[harmonic transition-state theory on RPBE//rev-vdW-DF2] F transfer from adsorbed Al(N(CH3)2)2F to the Al-terminated Al3Ti(110) surface to leave adsorbed Al(N(CH3)2)2: log10 of the forward rate constant in s⁻¹ at 200 °C = 7.8, log10 of the forward rate constant in s⁻¹ at 300 °C = 8.8, log10 of the forward rate constant in s⁻¹ at 400 °C = 9.5, log10 of the reverse reaction rate per site in s⁻¹ at unit coverages and 300 °C = 11.1, reactive sticking coefficient at 300 °C (log10) = -0.1
[harmonic transition-state theory on RPBE//rev-vdW-DF2] the reaction CH3CH2CH2CH2* → CH3CH2CH2CH* + H* on Al/Rh-terminated RhAl(110): log10 of the forward rate constant in s⁻¹ at 200 °C = 7.2, log10 of the forward rate constant in s⁻¹ at 300 °C = 8.2, log10 of the forward rate constant in s⁻¹ at 400 °C = 9.0, log10 of the reverse reaction rate per site in s⁻¹ at unit coverages and 300 °C = 9.8
[harmonic transition-state theory on rev-vdW-DF2] reaction cyclo[CH2CH2CHCHCH]* → CpH* + H* on Ru/Si-terminated CsCl-type RuSi(110) (remark: this method missed its lab check on barriers): log10 of the forward rate constant in s⁻¹ at 200 °C = 7.6, log10 of the forward rate constant in s⁻¹ at 300 °C = 8.6, log10 of the forward rate constant in s⁻¹ at 400 °C = 9.4, log10 of the reverse reaction rate per site in s⁻¹ at unit coverages and 300 °C = 7.4
[harmonic transition-state theory on r2SCAN+rVV10//rev-vdW-DF2] the reaction Cu(cod)* → Cu(cyclo[CH2CH2CHCHCH2CHCHCH])* + H* on Al-terminated θ-CuAl2(001), cod: 1,5-cyclooctadiene (remark: the same calculation in rev-vdW-DF2 missed its lab check on barriers; the barrier may be too low, as DFT didn't follow the whole path): log10 of the forward rate constant in s⁻¹ at 200 °C = -1.2, log10 of the forward rate constant in s⁻¹ at 300 °C = 1.5, log10 of the forward rate constant in s⁻¹ at 400 °C = 3.4, log10 of the reverse reaction rate per site in s⁻¹ at unit coverages and 300 °C = 2.7
[harmonic transition-state theory on rev-vdW-DF2] reaction Rh(C2H4)2(Cp)* → Rh(cyclo[CCHCHCHCH])(C2H4)2* + H* on Rh(111) precovered with 5.7 NH per nm², lateral cell area: 1.57 nm² (remark: this method missed its lab check on clean surfaces' barriers; may be too fast, as any rise to the separated fragments isn't counted): log10 of the forward rate constant in s⁻¹ at 200 °C = 5.7, log10 of the forward rate constant in s⁻¹ at 300 °C = 7.0, log10 of the forward rate constant in s⁻¹ at 400 °C = 7.9
[harmonic transition-state theory on optB88-vdW//rev-vdW-DF2] reaction Ru(Cp)* → Ru(cyclo[CCHCHCHCH])* + H* on Ru(0001) (remark: the same calculation in rev-vdW-DF2 missed its lab check on barriers): log10 of the forward rate constant in s⁻¹ at 200 °C = 1.9, log10 of the forward rate constant in s⁻¹ at 300 °C = 3.7, log10 of the forward rate constant in s⁻¹ at 400 °C = 4.9, log10 of the reverse reaction rate per site in s⁻¹ at unit coverages and 300 °C = 3.8
[harmonic transition-state theory on rev-vdW-DF2] dissociation of adsorbed H2 into 2 adsorbed H atoms on Ir(111) (remark: this method missed its lab check on barriers; a stray imaginary mode, so a lower structure may lie near; the saddle is mainly another motion than the bond's breaking): log10 of the forward rate constant in s⁻¹ at 200 °C = 10.7, log10 of the forward rate constant in s⁻¹ at 300 °C = 10.8, log10 of the forward rate constant in s⁻¹ at 400 °C = 10.9, log10 of the reverse reaction rate per site in s⁻¹ at unit coverages and 300 °C = 6.0, reactive sticking coefficient at 300 °C (log10) = -0.4
[harmonic transition-state theory on r2SCAN+rVV10//rev-vdW-DF2] the reaction N2H4* + Cl* → NH2NH* + HCl* on N/Ti-terminated TiN(100) (remark: the same calculation in rev-vdW-DF2 missed its lab check on barriers; freeing the products takes more than this barrier; only an estimate, as no saddle converged; a reactant or product has no intact minimum): log10 of the forward rate coefficient in s⁻¹ per surface site at 200 °C, for unit coverages of the reactants = -2.2, log10 of the forward rate coefficient in s⁻¹ per surface site at 300 °C, for unit coverages of the reactants = 0.7, log10 of the forward rate coefficient in s⁻¹ per surface site at 400 °C, for unit coverages of the reactants = 2.8
[harmonic transition-state theory on r2SCAN+rVV10//rev-vdW-DF2] *CH3NC(CH3)NCH → *CH3NC(CH3)NC + *H over Cu(111) (remark: the same calculation in rev-vdW-DF2 missed its lab check on barriers): log10 of the forward rate constant in s⁻¹ at 200 °C = 4.4, log10 of the forward rate constant in s⁻¹ at 300 °C = 6.0, log10 of the forward rate constant in s⁻¹ at 400 °C = 7.2, log10 of the reverse reaction rate per site in s⁻¹ at unit coverages and 300 °C = 6.2
[harmonic transition-state theory on RPBE//rev-vdW-DF2] reaction Mo(Cp)* + H* → Mo* + CpH* on Mo(111) (remark: only an estimate, as no saddle converged): log10 of the forward rate coefficient in s⁻¹ per surface site at 200 °C, for unit coverages of the reactants = -13.8, log10 of the forward rate coefficient in s⁻¹ per surface site at 300 °C, for unit coverages of the reactants = -9.2, log10 of the forward rate coefficient in s⁻¹ per surface site at 400 °C, for unit coverages of the reactants = -6.0, log10 of the reverse reaction rate per site in s⁻¹ at unit coverages and 300 °C = 5.4
[harmonic transition-state theory on RPBE//rev-vdW-DF2] bond-breaking step that turns adsorbed AlI2 into adsorbed AlI plus iodine adatom on Al/Ir-terminated IrAl(110) (remark: DFT didn't follow the whole path): log10 of the forward rate constant in s⁻¹ at 200 °C = 10.3, log10 of the forward rate constant in s⁻¹ at 300 °C = 10.6, log10 of the forward rate constant in s⁻¹ at 400 °C = 10.9, log10 of the reverse reaction rate per site in s⁻¹ at unit coverages and 300 °C = 6.5
[harmonic transition-state theory on rev-vdW-DF2] reaction cyclo[C(CH2CH3)(SiH3)CHCHCHCH]* → cyclo[C(CH2CH3)(SiH2)CHCHCHCH]* + H* on Ni/Si-terminated NiSi(010) (axes b < a < c) (remark: this method missed its lab check on barriers): log10 of the forward rate constant in s⁻¹ at 200 °C = 12.7, log10 of the forward rate constant in s⁻¹ at 300 °C = 12.8, log10 of the forward rate constant in s⁻¹ at 400 °C = 12.9, log10 of the reverse reaction rate per site in s⁻¹ at unit coverages and 300 °C = 8.5, reactive sticking coefficient at 300 °C (log10) = 0.0
[harmonic transition-state theory on r2SCAN+rVV10//rev-vdW-DF2] SiH dissociation step on Co/Si-terminated CoSi(100) (SiH(a) → H(a) + Si(a)) (remark: the same calculation in rev-vdW-DF2 missed its lab check on barriers; the slab's lower magnetic state isn't used): log10 of the forward rate constant in s⁻¹ at 200 °C = 13.0, log10 of the forward rate constant in s⁻¹ at 300 °C = 13.1, log10 of the forward rate constant in s⁻¹ at 400 °C = 13.1, log10 of the reverse reaction rate per site in s⁻¹ at unit coverages and 300 °C = 13.0
[harmonic transition-state theory on optB88-vdW//rev-vdW-DF2] the reaction CH2OH* → CH2* + OH* on Al/Co-terminated CoAl(110) (remark: the same calculation in rev-vdW-DF2 missed its lab check on barriers): log10 of the forward rate constant in s⁻¹ at 200 °C = 12.6, log10 of the forward rate constant in s⁻¹ at 300 °C = 12.7, log10 of the forward rate constant in s⁻¹ at 400 °C = 12.7, log10 of the reverse reaction rate per site in s⁻¹ at unit coverages and 300 °C = 3.4
[harmonic transition-state theory on optB88-vdW//rev-vdW-DF2] reaction SiF* + H* → HF* + Si* on Si-terminated C49-TiSi2(021) (axes a < c < b) (remark: the same calculation in rev-vdW-DF2 missed its lab check on barriers): log10 of the forward rate coefficient in s⁻¹ per surface site at 200 °C, for unit coverages of the reactants = -9.2, log10 of the forward rate coefficient in s⁻¹ per surface site at 300 °C, for unit coverages of the reactants = -5.3, log10 of the forward rate coefficient in s⁻¹ per surface site at 400 °C, for unit coverages of the reactants = -2.5, log10 of the reverse reaction rate per site in s⁻¹ at unit coverages and 300 °C = 8.1
[harmonic transition-state theory on rev-vdW-DF2] AlH2(Me-amd)* decomposition to AlH2* and Me-amd* over Al/Sc-terminated Al3Sc(111), Me-amd: N,N'-dimethylacetamidinate (remark: this method missed its lab check on barriers; DFT didn't follow the whole path): log10 of the forward rate constant in s⁻¹ at 200 °C = 11.1, log10 of the forward rate constant in s⁻¹ at 300 °C = 11.8, log10 of the forward rate constant in s⁻¹ at 400 °C = 12.3, log10 of the reverse reaction rate per site in s⁻¹ at unit coverages and 300 °C = 7.1, reactive sticking coefficient at 300 °C (log10) = 0.0
[harmonic transition-state theory on r2SCAN+rVV10//rev-vdW-DF2] MoOCl4* dissociation to MoCl4* and O* on the Mo/N termination of β-Mo2N(001) (remark: the same calculation in rev-vdW-DF2 missed its lab check on barriers; may include the slab's own magnetism; it probably has a faster way to split): log10 of the forward rate constant in s⁻¹ at 200 °C = -1.0, log10 of the forward rate constant in s⁻¹ at 300 °C = 1.5, log10 of the forward rate constant in s⁻¹ at 400 °C = 3.3, log10 of the reverse reaction rate per site in s⁻¹ at unit coverages and 300 °C = -3.6, reactive sticking coefficient at 300 °C (log10) = 0.0
[harmonic transition-state theory on RPBE//rev-vdW-DF2] reaction Ti(CH3CH(CH2)CH3)(N(CH3)2)2Cl* + H* → Ti(N(CH3)2)2Cl* + CH3CH(CH3)CH3* on Al-terminated γ-TiAl(110): log10 of the forward rate coefficient in s⁻¹ per surface site at 200 °C, for unit coverages of the reactants = 5.7, log10 of the forward rate coefficient in s⁻¹ per surface site at 300 °C, for unit coverages of the reactants = 7.0, log10 of the forward rate coefficient in s⁻¹ per surface site at 400 °C, for unit coverages of the reactants = 8.0, log10 of the reverse reaction rate per site in s⁻¹ at unit coverages and 300 °C = -6.6
[harmonic transition-state theory on rev-vdW-DF2] the reaction iPr-dad* → CH3CH(CH2)NCHCHNCH(CH3)CH3* + H* on Ni-terminated δ-Ni2Si(100) (axes b < a < c), iPr-dad: 1,4-diisopropyl-1,4-diazabutadiene (remark: this method missed its lab check on barriers): log10 of the forward rate constant in s⁻¹ at 200 °C = 0.9, log10 of the forward rate constant in s⁻¹ at 300 °C = 2.9, log10 of the forward rate constant in s⁻¹ at 400 °C = 4.3, log10 of the reverse reaction rate per site in s⁻¹ at unit coverages and 300 °C = 8.4, reactive sticking coefficient at 300 °C (log10) = 0.0
[harmonic transition-state theory on rev-vdW-DF2] the reaction C2H5* → C2H4* + H* on Si-terminated tetragonal WSi2(112) (remark: this method missed its lab check on barriers): log10 of the forward rate constant in s⁻¹ at 200 °C = -5.4, log10 of the forward rate constant in s⁻¹ at 300 °C = -2.2, log10 of the forward rate constant in s⁻¹ at 400 °C = 0.1, log10 of the reverse reaction rate per site in s⁻¹ at unit coverages and 300 °C = 0.0
[harmonic transition-state theory on optB88-vdW//rev-vdW-DF2] reaction cyclo[CH(SiH)CHCHCHCH]* → (Cp)* + SiH* on Sc/Si-terminated ScSi(010) (axes c < a < b) (remark: the same calculation in rev-vdW-DF2 missed its lab check on barriers; the program warned about an electronic state; the saddle has no imaginary mode on a rigid slab): log10 of the forward rate constant in s⁻¹ at 200 °C = 9.7, log10 of the forward rate constant in s⁻¹ at 300 °C = 10.2, log10 of the forward rate constant in s⁻¹ at 400 °C = 10.5, log10 of the reverse reaction rate per site in s⁻¹ at unit coverages and 300 °C = -2.1
[harmonic transition-state theory on rev-vdW-DF2] Si3H8(a) + Cl(a) → SiH3SiH2SiH2(a) + HCl(a) on NiSi2(111) (Si-terminated) (remark: this method missed its lab check on barriers): log10 of the forward rate coefficient in s⁻¹ per surface site at 200 °C, for unit coverages of the reactants = -2.0, log10 of the forward rate coefficient in s⁻¹ per surface site at 300 °C, for unit coverages of the reactants = 0.5, log10 of the forward rate coefficient in s⁻¹ per surface site at 400 °C, for unit coverages of the reactants = 2.3, log10 of the reverse reaction rate per site in s⁻¹ at unit coverages and 300 °C = 5.5
[harmonic transition-state theory on optB88-vdW//rev-vdW-DF2] surface step MoF5* + SiH3* → MoF4* + SiH3F* on the silicon-terminated (110) face of Mo3Si (remark: the same calculation in rev-vdW-DF2 missed its lab check on barriers): log10 of the forward rate coefficient in s⁻¹ per surface site at 200 °C, for unit coverages of the reactants = 7.3, log10 of the forward rate coefficient in s⁻¹ per surface site at 300 °C, for unit coverages of the reactants = 8.3, log10 of the forward rate coefficient in s⁻¹ per surface site at 400 °C, for unit coverages of the reactants = 8.9
[harmonic transition-state theory on optB88-vdW//rev-vdW-DF2] *Ta(NH2)Cl3 + *H → *Ta(NH2)Cl2 + *HCl step over N-terminated ε-phase TaN(10-11) (remark: the same calculation in rev-vdW-DF2 missed its lab check on barriers; the saddle is mainly another motion than the bond's breaking; a reactant or product has no intact minimum): log10 of the forward rate coefficient in s⁻¹ per surface site at 200 °C, for unit coverages of the reactants = -19.8, log10 of the forward rate coefficient in s⁻¹ per surface site at 300 °C, for unit coverages of the reactants = -14.1, log10 of the forward rate coefficient in s⁻¹ per surface site at 400 °C, for unit coverages of the reactants = -10.1
[harmonic transition-state theory on r2SCAN+rVV10//rev-vdW-DF2] hydrogen abstraction by the Si-terminated CoSi2(111) surface (SiH2N(C(CH3)(NCH(CH3)2))(CH(CH3)2)* → SiHN(C(CH3)(NCH(CH3)2))(CH(CH3)2)* + H*) (remark: the same calculation in rev-vdW-DF2 missed its lab check on barriers): log10 of the forward rate constant in s⁻¹ at 200 °C = 8.4, log10 of the forward rate constant in s⁻¹ at 300 °C = 9.2, log10 of the forward rate constant in s⁻¹ at 400 °C = 9.8, log10 of the reverse reaction rate per site in s⁻¹ at unit coverages and 300 °C = 6.4
[harmonic transition-state theory on rev-vdW-DF2] reaction iPr-amd* → CH3CH(CH2)NC(CH3)NCH(CH3)CH3* + H* on Co(0001), iPr-amd: N,N'-diisopropylacetamidinate (remark: this method missed its lab check on barriers): log10 of the forward rate constant in s⁻¹ at 200 °C = 5.5, log10 of the forward rate constant in s⁻¹ at 300 °C = 6.6, log10 of the forward rate constant in s⁻¹ at 400 °C = 7.4, log10 of the reverse reaction rate per site in s⁻¹ at unit coverages and 300 °C = 4.7
[harmonic transition-state theory on rev-vdW-DF2] loss of one H atom from adsorbed CHNH2 to the surface, forming CHNH* and H*, on Al-terminated RuAl(100) (remark: this method missed its lab check on barriers): log10 of the forward rate constant in s⁻¹ at 200 °C = 6.0, log10 of the forward rate constant in s⁻¹ at 300 °C = 7.3, log10 of the forward rate constant in s⁻¹ at 400 °C = 8.2, log10 of the reverse reaction rate per site in s⁻¹ at unit coverages and 300 °C = 1.2
[harmonic transition-state theory on optB88-vdW//rev-vdW-DF2] surface reaction NH2NH_ads → NH2_ads + NH_ads at the Hf/N-terminated (100) surface of HfN (remark: the same calculation in rev-vdW-DF2 missed its lab check on barriers; the program warned about an electronic state): log10 of the forward rate constant in s⁻¹ at 200 °C = 7.9, log10 of the forward rate constant in s⁻¹ at 300 °C = 8.9, log10 of the forward rate constant in s⁻¹ at 400 °C = 9.6, log10 of the reverse reaction rate per site in s⁻¹ at unit coverages and 300 °C = -5.5
[harmonic transition-state theory on RPBE//rev-vdW-DF2] dissociation of adsorbed BC into adsorbed B and C on the Si-terminated (10-12) surface of TaSi2: log10 of the forward rate constant in s⁻¹ at 200 °C = -3.3, log10 of the forward rate constant in s⁻¹ at 300 °C = -0.5, log10 of the forward rate constant in s⁻¹ at 400 °C = 1.5
[harmonic transition-state theory on RPBE//rev-vdW-DF2] CH2C* + O* → CHC* + OH* step on the (111) surface of Ni: log10 of the forward rate coefficient in s⁻¹ per surface site at 200 °C, for unit coverages of the reactants = -0.7, log10 of the forward rate coefficient in s⁻¹ per surface site at 300 °C, for unit coverages of the reactants = 1.8, log10 of the forward rate coefficient in s⁻¹ per surface site at 400 °C, for unit coverages of the reactants = 3.5, log10 of the reverse reaction rate per site in s⁻¹ at unit coverages and 300 °C = 4.3
[harmonic transition-state theory on RPBE//rev-vdW-DF2] the reaction SiHF2* → SiHF* + F* on Mo/Si-terminated tetragonal MoSi2(110): log10 of the forward rate constant in s⁻¹ at 200 °C = 6.0, log10 of the forward rate constant in s⁻¹ at 300 °C = 7.3, log10 of the forward rate constant in s⁻¹ at 400 °C = 8.2, log10 of the reverse reaction rate per site in s⁻¹ at unit coverages and 300 °C = 10.3
[harmonic transition-state theory on optB88-vdW//rev-vdW-DF2] the reaction Ni(CH3C(CH2)CH3)Cl* → NiCl* + CH3C(CH2)CH3* on Al/Ni-terminated NiAl(110) (remark: the same calculation in rev-vdW-DF2 missed its lab check on barriers; only an estimate, as no saddle converged): log10 of the forward rate constant in s⁻¹ at 200 °C = -0.7, log10 of the forward rate constant in s⁻¹ at 300 °C = 1.8, log10 of the forward rate constant in s⁻¹ at 400 °C = 3.5, log10 of the reverse reaction rate per site in s⁻¹ at unit coverages and 300 °C = 6.3